Simulation summary

Compound & Space group & Functional & Atomic volume [Å3/atom] \\
\hline
Pt2FeGa & P4/mmm & r2SCAN meta-GGA & 14.3 \\